{"formula": "Hf₃TaS₅Te₃", "sg": "#156", "xc": "rev-vdW-DF2", "theoretical density [g cm⁻³]": 7.277, "average distance from each atom to its closest neighbor [Å]": 2.609, "lattice constant a [Å]": 3.644, "c [Å]": 25.00, "average distance from the Ta site to its 3 nearest neighbors [Å]": 2.501}
{"formula": "TiZn₇", "sg": "#225", "xc": "SevenNet-0 (machine-learned potential)", "elastic stiffness c44 [GPa]": 10.55, "highest zone-center phonon frequency of the computed cell [cm⁻¹]": 161.7, "Poisson's ratio from the Hill-averaged bulk and shear moduli": 0.434, "speed of sound (longitudinal, polycrystalline) [km/s]": 3.806, "transverse sound velocity v_t of the polycrystalline aggregate [km/s]": 1.297, "Debye temperature Θ_D from the average sound velocity [K]": 176.4}
{"formula": "VMo₂Se₂Te₄", "sg": "#156", "xc": "DFT-HSE06", "calculated bandgap energy [eV]": 0.0}
{"formula": "Au2CuBi", "sg": "P4/mmm", "xc": "WC", "electronic density of states near the Fermi level (within about 0.2 eV) [states/eV per atom]": 0.268, "mean Fermi speed [10⁵ m/s]": 9.140}